Simulation summary

DFT-PBEsol gives polar Pca2₁ Hf0.5Zr0.5O2 with cation-site Al and anion-site H fractions of 3.12% and 1.56% respectively (zero stress, single Zr16Hf15AlO63H SQS cell, homogeneous polarization switching with polar and spacer layers interchanged) (remark: not checked against measurements; another path to the same state is lower) a ferroelectric switching barrier of 100.6 meV per formula unit.
DFT (LDA) predicts that wurtzite-type AlN with calcium substituted on 16.7% and silicon on 16.7% of the cation sites ((0001) film under -2% biaxial strain, one quasirandom Al32Ca8Si8N48 supercell, lowest of the unconstrained polarization-reversal paths found, 48 f.u. reversed) (remark: not checked against measurements) has a ferroelectric switching barrier of 69.6 meV per formula unit.
DFT-PBEsol gives vacancy-compensated Sc-doped Pca2₁ HfO2, Sc on 6.25% of cation sites and vacancies on 1.56% of O sites (film orientation (001), biaxial strain +1%, one Hf30Sc2O63 SQS, switching path: uniform, polar ↔ spacer layer swap) (remark: not checked against measurements) a ferroelectric switching barrier of 36.5 meV per formula unit, a total energy change on polarization reversal with the dopant configuration frozen of 10.0 meV per formula unit and a c-axis spontaneous polarization, half the polarization change on switching of 47.5 μC cm⁻².
DFT (r2SCAN) gives La,Ta-codoped polar orthorhombic ZrO2 (Pca2₁) with 6.25% La and 6.25% Ta on the cation sites (ε = 0% (biaxial), (001) film, Zr28La2Ta2O64 SQS supercell, uniform P reversal, oxygen moving across the cation planes via a Pbcm structure) (remark: not checked against measurements) a ferroelectric switching barrier of 136.6 meV per formula unit, a total energy change on polarization reversal with the dopant configuration frozen of -0.4 meV per formula unit and a c-axis spontaneous polarization, half the polarization change on switching of 69.5 μC cm⁻².
HSE06 on r²SCAN+rVV10 geometries gives cation-deficient wurtzite AlN with 2.08% of cation sites vacant to compensate Zr on 6.25% of cation sites ((0001) film under +1% biaxial strain, one quasirandom Al44Zr3N48 supercell, lowest of the unconstrained polarization-reversal paths found, 48 f.u. reversed) (remark: not checked against measurements) a ferroelectric switching barrier of 73.0 meV per formula unit.
DFT (r2SCAN) predicts that polar orthorhombic (Pca21) HfO2 with Ti on 12.5% of the cation sites ((001) film at -2% biaxial strain, one quasi-random Hf28Ti4O64 cell, uniform polarization reversal with the polar and spacer layers swapping roles) (remark: not checked against measurements) has a ferroelectric switching barrier of 88.3 meV per formula unit, a total energy change on polarization reversal with the dopant configuration frozen of -0.3 meV per formula unit and a c-axis spontaneous polarization, half the polarization change on switching of 60.4 μC cm⁻².
HSE06 on r²SCAN+rVV10 geometries predicts that Zn,Mo-codoped polar orthorhombic ZrO2 (Pca2₁) with 3.12% Zn and 3.12% Mo on the cation sites (σ = 0, Zr30ZnMoO64 SQS (one configuration), homogeneous P reversal through Pbcm, O anions traversing the metal planes) (remark: not checked against measurements) has a ferroelectric switching barrier of 156.4 meV per formula unit.
DFT (LDA) predicts that wurtzite-type AlN with zinc substituted on 8.33% and titanium on 8.33% of the cation sites ((0001) film under -3% biaxial strain, one quasirandom Al40Zn4Ti4N48 supercell, lowest of the unconstrained polarization-reversal paths found, 48 f.u. reversed) (remark: not checked against measurements; may be too low) has a ferroelectric switching barrier of 94.4 meV per formula unit.
r²SCAN+rVV10 predicts that vacancy-compensated Sc-doped Pca2₁ ZrO2, Sc on 12.5% of cation sites and vacancies on 3.12% of O sites ((001) film under 0% biaxial strain, one quasirandom Zr28Sc4O62 supercell, lowest of the unconstrained polarization-reversal paths found, 32 f.u. reversed) (remark: not checked against measurements) has a ferroelectric switching barrier of 10.3 meV per formula unit.
HSE06 on r²SCAN+rVV10 geometries predicts that vacancy-compensated Al-doped Pca2₁ Hf0.75Zr0.25O2, Al on 6.25% of cation sites and vacancies on 1.56% of O sites (σ = 0, Hf23Zr7Al2O63 SQS (one configuration), homogeneous P reversal through Pbcm, O anions traversing the metal planes) (remark: not checked against measurements) has a ferroelectric switching barrier of 177.2 meV per formula unit.
DFT (LDA) gives vacancy-compensated Lu-doped Pca2₁ Hf0.5Zr0.5O2, Lu on 6.25% of cation sites and vacancies on 1.56% of O sites (film orientation (111), biaxial strain -2%, one Hf15Zr15Lu2O63 SQS, switching path: uniform, polar ↔ spacer layer swap) (remark: not checked against measurements) a ferroelectric switching barrier of 42.0 meV per formula unit, a total energy change on polarization reversal with the dopant configuration frozen of 19.0 meV per formula unit and a c-axis spontaneous polarization, half the polarization change on switching of 55.9 μC cm⁻².
DFT (r2SCAN) gives Y-doped ferroelectric HfO2 (Pca21, 6.25% cation substitution, 1.56% of O sites vacant for charge compensation) with dopants filling adjacent (001) cation planes one after another (Hf30Y2O63 cell at zero stress, most favorable ferroelectric switching path found without constraints in 32 formula units) (remark: not checked against measurements) a ferroelectric switching barrier of 55.7 meV per formula unit.
DFT (r2SCAN) gives polar orthorhombic Hf0.25Zr0.75O2 with Ti substituting for 3.12% of the cations (σ = 0, Zr24Hf7TiO64 SQS (one configuration), homogeneous P reversal through Pbcm, O anions traversing the metal planes) (remark: not checked against measurements) a ferroelectric switching barrier of 145.1 meV per formula unit, a total energy change on polarization reversal with the dopant configuration frozen of 0.1 meV per formula unit and a c-axis spontaneous polarization, half the polarization change on switching of 69.4 μC cm⁻².
HSE06 on r²SCAN+rVV10 geometries gives wurtzite AlN with Zn on 8.33% of the cation sites and Ge on 8.33% of the cation sites (stress-free, one quasi-random Al40Zn4Ge4N48 cell, uniform polarization reversal through the layered hexagonal structure) (remark: not checked against measurements) a ferroelectric switching barrier of 267.3 meV per formula unit.
DFT-PBEsol gives Al-doped ferroelectric ZrO2 (Pca21, 12.5% cation substitution, 3.12% of O sites vacant for charge compensation) with dopants filling adjacent (001) cation planes one after another (Zr28Al4O62 simulation cell under stress-free conditions, homogeneous 180° switching through the Pbcm structure with oxygen crossing the metal-atom planes) (remark: not checked against measurements; the polar phase is strongly distorted) a ferroelectric switching barrier of 94.5 meV per formula unit, a total energy change on polarization reversal with the dopant configuration frozen of -0.1 meV per formula unit and a c-axis spontaneous polarization, half the polarization change on switching of 74.0 μC cm⁻².
HSE06 on r²SCAN+rVV10 geometries gives wurtzite-type GaN with lithium substituted on 4.17% and niobium on 4.17% of the cation sites (cell relaxed to zero stress, single Ga44Li2Nb2N48 SQS, all units switched together via the layered hexagonal phase) (remark: not checked against measurements) a ferroelectric switching barrier of 384.3 meV per formula unit.